Simulation summary

## Ti3TaC2 in R-3m
r2SCAN+rVV10 results
E_f: -0.70 eV atom⁻¹

## Bi1 O3 Sc1 in R3c
r2SCAN meta-GGA results
magnetic moment: 0.00 μ_B/atom

## Bi4 Hg3 Sb2 in P-1
r2SCAN+rVV10 results
magnetic moment: 0.00 μ_B/atom

## NaBC4N4 in Fd-3m
HSE06 hybrid DFT results
E_f: 0.04 eV atom⁻¹

## C4H10N2S in P21/c
r2SCAN+rVV10 results
crystallographic density Dx: 1.26 g/cm³
decomposition energy ΔEd (compound minus competing phases): 94 meV per atom
E_coh: 4.12 eV atom⁻¹

## Cr1 In1 Rh2 in Fm-3m, neutral Cr monovacancy
r2SCAN meta-GGA results
net magnetic moment of the vacancy supercell relative to the pristine supercell: 3.64 μ_B

## Ca3Mg7Pt4 in C2/m, (40-1) surface
r2SCAN meta-GGA results
WF: 2.99 eV

## Ge1 Ir2 Nb2 Si1 in P21/c, (101) slab
r2SCAN meta-GGA results
WF: 4.65 eV

## La2Au5Sn3 in P-4m2
r2SCAN meta-GGA results
computed bandgap: 0.00 eV

## Ba2 Cu1 Pt1 in Amm2
r2SCAN+rVV10 results
atomic volume: 29.9 Å3/atom

## Ni7 Pt5 in P2
r2SCAN meta-GGA results
magnetic moment: 0.62 μ_B/atom

## Co2 Fe1 Tb2 in Cmce
r2SCAN meta-GGA results
E_f: -0.08 eV atom⁻¹